Cu2HgSnSeS3 [Cm] | HSE06 hybrid DFT | calculated bandgap energy: 0.8 eV
HfRh2Ga [I4/mmm], Ru substituting for Rh, 1 in 16 | HSE06 hybrid DFT | substitutional energy: 0.5 eV
Zr2Sn [Pnma], neutral Sn-on-Zr antisite (site 2 of 2), 24-atom cell, Zr-rich | r2SCAN meta-GGA | energy of formation: 2.3 eV
IrNi5 [P-62m], (10-10) surface, 11.3 Å film | r2SCAN meta-GGA (remark: doubtful: it includes the strain energy of another functional's geometry) | specific surface energy: 2.3 J m-2
Pd$_{5}$Au intermetallic [C2/m, no. 12], (100) surface, slab thickness = 4.5 Å | HSE06 hybrid DFT | calculated bandgap energy: 0.0 eV
fcc RuH, $\mathrm{Mn_{Ru}}$, 1/16 substitution | r2SCAN meta-GGA | cell parameter a: 3.970 Å | mean dopant-site bond length (CN = 6): 2.024 Å | ΔV/V (per-atom volumes): 0.029 %
ordered Ga$_{0.875}$Al$_{0.125}$As$_{0.875}$Sb$_{0.125}$ [R3m, no. 160], $\mathrm{V_{Ga}}^{×}$ (site 2 of 7), 48-atom host supercell | BEEF-vdW | calculated energy gap between occupied and unoccupied states: 0.000 eV
Zn4SSe2Te [R3m] | MACE-MPA-0 (machine-learned potential) | cell volume per atom: 24 Å³ per atom
NiSi [Pmmn], Co substituting for Si, 12.5% Co | DFT (PBEsol) | DOS near E$_{F}$ (about ±0.4 eV): 0.427 states/eV per atom | spin polarization near E$_{F}$: -10.84 % | net μ$_{spin}$ per cell: 1.296 μB | maximum spin magnetic moment on a single atom: 0.866 μB
nickel zinc germanide (Ni$_{6}$Zn$_{2}$Ge) [P$\bar{6}$2m, no. 189], (10$\bar{1}$0) surface, slab thickness = 11.7 Å | HSE06 hybrid DFT | DOS near E$_{F}$ (about ±0.2 eV): 0.484 states/eV per atom
RbMg4Sb3 [R-3m], Bi substituting for Mg (4-fold site), 1 in 16 | DFT (PBEsol) | substitutional energy: 1.8 eV
Li2ZnSiSeSTe2 [P1] | DFT (PBEsol) | static dielectric constant ε$_{0}$: 9